Simulation summary

NaZnBi (No. 129) was studied in derived from the RPA on formation and cohesion (on PBEsol's orbitals), where its formation energy per Na atom by the RPA equals -0.83 eV.